Computed values

NaDyTi2O6(100) (Pmn2_1, no. 31) / r2SCAN+U / surface energy: 1.3 J/m²
Mg2V2O7(132) (C2/m, no. 12) / r²SCAN / surface energy: 0.8 J/m²
ScTi2Ga4(110) (I4/mmm, no. 139) / r²SCAN / surface energy: 1.6 J/m²
TiMnFe4 (F-43m), (331) surface / r²SCAN / surface energy: 2.5 J/m²
Zr3Zn11(011) (Immm, no. 71) / r²SCAN / surface energy: 1.5 J/m²
Pb4SeS3 (R-3m), (12-38) surface / r²SCAN / surface energy: 0.3 J/m²
FePd4Pt5(010) (Cmmm, no. 65) / r²SCAN / surface energy: 1.7 J/m²
LuNiC2 (Amm2), (111) surface, no spin / r²SCAN / surface energy: 1.6 J/m²
MnFeSn4(312) (I422, no. 97) / r²SCAN / surface energy: 0.8 J/m²
InAl2N3 (Cmc21), (100) surface / r²SCAN / surface energy: 1.9 J/m²
rock salt CdSe(110) / r²SCAN / surface energy: 0.4 J/m²
La3Ni2B2N3(110) (I4/mmm, no. 139), no spin / r²SCAN / surface energy: 1.1 J/m²